DFT results

When Lu3CuGeS7 [P63, No. 173] (under 7.5 GPa pressure) is calculated with hybrid DFT (HSE06), the change in volume is -9.139 %.
We ran PBEsol+SOC on HfTiVSe6 [P3m1, No. 156] and found that its net moment is 0.12 μB per atom.
We ran optB88-vdW on TiSb (titanium monoantimonide) [P213, No. 198] (keeping the ZrSb lattice) and found that its density of states within about 0.2 eV of the Fermi level is 0.712 states/eV per atom.
When CaAg2S2 [P-3m1, No. 164] is calculated with DFT-LDA, the mean electron mass is 0.13 electron masses.
We ran hybrid DFT (HSE06) on Mn6S4SeTe [Cm, No. 8] (keeping the Cd6S4SeTe lattice) and found that its calculated band gap is 1.25 eV.
When Ag5Au2 [I4/mmm, No. 139] is calculated with DFT (PBEsol), the lowest optical phonon at the zone centre (negative if imaginary) is 45.55 cm⁻¹.
We ran PBEsol+SOC on Ni (nickel) [R-3m, No. 166] and found that its net moment is 0.63 μB per atom. When Ni (fcc, Fm-3m) is measured, the saturation moment per atom is 0.6 μB.
We ran AM05 on BaSrHgGe [F-43m, No. 216] and found that its calculated band gap is 0.00 eV.
When CaF2-type cobalt disilicide is calculated with DFT-LDA, the bulk modulus is 202 GPa. Measurements on CoSi2 (Fm-3m) find a bulk modulus of 158 GPa (298 K, 660 Å film on Si(100), from fitted C11 and C12, Brillouin scattering).
We ran r²SCAN+D3(BJ) on Bi2TeI [R-3m, No. 166] (biaxial ε∥ = -2.4%, (0001) plane) and found that its energy relative to the unstrained cell is 7.636 meV/atom and its mean in-plane stress, positive in tension is -1.358 GPa.
We ran DFT (PBEsol) on HfTi2Pt4Sb4 [Fmm2, No. 42] (remark: doubtful: it relaxed to a cell whose proportions differ from the given one's by over 8%) and found that its volume is 21.5 Å³ per atom.
When Pd6Au5Cd [P2/m] is calculated with MACE-MPA-0 (machine-learned potential), the lowest optical phonon at the zone centre (negative if imaginary) is 50.39 cm⁻¹.
We ran DFT (PBEsol) on ordered Ti2Zn0.5Cd0.5 [Pmmn, No. 59] and found that its bulk modulus is 107 GPa.
When FePdB2 [Imma, No. 74] (ferromagnetic) is calculated with DFT (PBEsol), the density of states within about 0.4 eV of the Fermi level is 0.525 states/eV per atom, the spin polarisation near the Fermi level is -41.21 % and the largest spin moment on one atom is 0.869 μB.
We ran DFT (r2SCAN) on In2Ga3As2Bi3 [Imm2, No. 44] (biaxial ε∥ = +1.5%, (001) plane) and found that its density of states within about 0.2 eV of the Fermi level is 0.063 states/eV per atom, its energy relative to the unstrained cell is 2.781 meV/atom and its mean in-plane stress, positive in tension is 0.996 GPa.
When MoFe3B4 [Cm, No. 8] is calculated with DFT (PBEsol), the net moment is 0.52 μB per atom.